Simulation summary

Q: What does r2SCAN give for Zr2PtAl (space group Amm2)?
A: The energy of formation is -0.80 eV/atom.

Q: What does r²SCAN+rVV10 give for SrIn8Bi6 (space group R-3)?
A: The mean Bader charge (Sr) is 1.38 e, the mean Bader charge (In) is 0.25 e and the mean Bader charge (Bi) is -0.56 e.

Task: estimate the r2SCAN result for ordered Zr0.5Ti0.5Pt3 (space group P6_3/mmc).
Answer: unscreened plasma energy of free electrons 1.78 eV, least unscreened plasma energy over polarisations 1.39 eV, lowest plasmon 12.43 eV, sunlight absorbed by an opaque piece 42 %, daylight through a 10 nm film 10 % and width of hyperbolic range 0.00 eV

Q: What does r2SCAN give for CoRh2 (space group Cm)?
A: The mean Bader charge (Co) is 0.37 e and the mean Bader charge (Rh) is -0.19 e.

Task: estimate the r2SCAN result for Ti4Zn5 (space group I4/mmm).
Answer: mean Bader basin volume (Ti) 13.3 Å³ and mean Bader basin volume (Zn) 17.0 Å³

Q: What does HSE06 give for BaBPO5 (space group P3_121)?
A: The calculated least direct gap is 7.53 eV and the calculated band gap with spin-orbit coupling is 7.53 eV.

Q: What does r²SCAN+rVV10 give for NaMn(SCN)3·3H2O (space group P-3)?
A: The electron density of states mass is 6.9 m_e, the effective density of conduction states at 300 K is 4.5e+20 per cm³, the distance to the next conduction band of its spin is 0.03 eV, the hole mass is 24 m_e, the hole density of states mass is 18 m_e and the effective density of valence states at 300 K is 1.9e+21 per cm³.

Q: What does r2SCAN give for ScZrAsP (space group P4/mmm)?
A: The elastic constant (C11) is 211 GPa, the elastic constant (C12) is 102 GPa, the elastic constant (C13) is 38.6 GPa, the elastic constant (C33) is 272 GPa, the elastic constant (C44) is 55.2 GPa and the elastic constant (C66) is 117 GPa.

Q: What does GW (G0W0 from r²SCAN) give for scheelite-type SrMoO4 (space group I41/a)?
A: The calculated least direct gap is 6.23 eV, the quasiparticle weight at valence top is 0.76, the quasiparticle weight at conduction bottom is 0.80, the calculated band gap with spin-orbit coupling is 6.22 eV and the calculated least direct gap with spin-orbit coupling is 6.22 eV.

Task: estimate the r2SCAN result for MgNi3As2 (space group C2/m).
Answer: volume 13.9 Å³/atom

Q: What does r2SCAN give for SrYAlS4 (space group P2_1/m)?
A: The distance to the next valence band is 0.37 eV.

Q: What does r2SCAN give for Au8Zn2Ga (space group C2/m)?
A: The shear modulus is 19.2 GPa, the Young's modulus is 54.7 GPa, the Poisson ratio is 0.43, the density is 15.8 g/cm³, the hydrostatic bulk modulus is 117 GPa and the universal anisotropy index is 2.5.